crystal	space group	case	method	remark	result
NiMoF6	R-3	-	AM05	doubtful	calculated largest Eg near the Fermi energy 0.414 eV
BaBi₂O₆	P3̄1m	-	r2SCAN	-	electron band mass 0.46 mₑ
Ca3Au4Zn2In2	P-3m1	neutral Zn interstitial, 33-atom cell	PBEsol	-	mean density of states in a window of roughly ±0.4 eV centred on EF 0.444 states/eV per atom
B₄P₃As	P3m1	-	rSCAN	-	calculated lowest direct bandgap 2.708 eV
Fe₄Pt₅Ni₄	P1̄	neutral Ni(Pt) (next to 4 Fe and 8 Pt), 26 atoms per supercell, pure elements as reference	r2SCAN	-	formation enthalpy 0.11 eV
AgInP₂Se₆	P3̄1c	two-dimensional structure, number of layers: 4	mBEEF	-	IP 5.91 eV
Sc₂Te₃ (scandium(III) telluride)	Fddd	(001) face, d_slab = 12.2 Å	PBEsol	-	IP 4.86 eV
NbW4Mo	Amm2	(010) surface, 4.7 Å film	HSE06	-	calculated E_gap 0.00 eV